DFT results

We ran HSE06 hybrid DFT on SrAuLiSi2 (space group I-4m2) and found that its B$_{0}$ is 68 GPa.

We ran r2SCAN meta-GGA on monoclinic CaMgAsN$_{3}$ (space group P2$_{1}$, no. 4) and found that its CBM effective mass is 0.33 m0.

We ran DFT (PBEsol) on orthorhombic GeC (germanium carbide) (space group Imm2, no. 44) and found that its lowest optical-branch frequency at the BZ center (negative for an imaginary mode) is 163.0 cm^-1.

When trigonal Na$_{3}$H$_{2}$F (space group P$\bar{3}$m1, no. 164) is calculated with r2SCAN meta-GGA, the theoretical band gap E$_{g}$ is 4.2 eV.

We ran DFT (PBEsol) on Ta2Ru2IrCo3 (space group C2/m) and found that its DOS near E$_{F}$ (about ±0.2 eV) is 0.971 states/eV per atom, its arithmetic mean of the Voigt and Reuss shear moduli is 146.1 GPa, its aggregate Young's modulus Y (VRH) is 376.1 GPa, its isotropic Poisson ratio (VRH) is 0.287, its longitudinal sound speed in the polycrystalline material is 5.767 km s⁻¹ and its polycrystalline shear wave velocity is 3.153 km s⁻¹.

We ran PET-OMAD-S (machine-learned potential) on rock-salt hafnium(III) nitride (shear strain of +3.6% between the [001] and [110] directions) (remark: without LO-TO splitting) and found that its highest-frequency Γ mode without LO–TO splitting is 517 cm^-1.

We ran r2SCAN meta-GGA on monoclinic NiBi$_{2}$ (space group C2/m, no. 12) (+2.4% strain along the [001] axis, no transverse cell relaxation) and found that its avg. NN distance r$_{NN}$ is 2.680 Å, its minimum distance from Bi to its nearest neighbors is 2.709 Å and its longest Bi bond length in the first coordination shell is 3.023 Å.

We ran PET-OMAD-S (machine-learned potential) on cubic MgScIrPt (space group F$\bar{4}$3m, no. 216) and found that its enthalpy of formation is -0.9 eV/atom.

When NbAl2Mn3 (space group P4/mmm) is calculated with HISS, the magnetic moment per atom is 1.5 μB/atom.

When trigonal ZrReSe$_{3}$Te (space group P3m1, no. 156) (at p = 4 GPa) is calculated with LDA+SOC, the DOS near E$_{F}$ (about ±0.2 eV) is 0.690 states/eV per atom.

We ran HSE06 hybrid DFT on HfTaNbIr (space group F-43m) and found that its enthalpy of formation is -0.5 eV/atom.

When Ti2AgPdGa2 (space group P-6m2) is calculated with r2SCAN meta-GGA, the intrinsic resistivity at 300 K is 40 μΩ-cm.

We ran DFT (PBEsol) on triclinic Cd$_{2}$Zn$_{4}$SeS$_{5}$ (space group P1, no. 1) (uniaxially strained by +3% along [001]) (remark: without LO-TO splitting) and found that its highest-frequency Γ mode without LO–TO splitting is 319 cm^-1.

We ran DFT (PBEsol) on tetragonal MgAg$_{2}$SnS$_{4}$ (space group P$\bar{4}$2m, no. 111) (-2% (001) biaxial strain) and found that its energy difference ΔE with respect to the unstrained lattice is 2.968 meV/atom and its mean in-plane stress (negative in compression) is -1.006 GPa.

When cubic GaNbO$_{4}$ (gallium orthoniobate) (space group F$\bar{4}$3m, no. 216) is calculated with r2SCAN meta-GGA, the enthalpy of formation is -2.4 eV/atom.

We ran WC on Sc2PdAg (space group P4/mmm) and found that its theoretical band gap E$_{g}$ is 0.0 eV.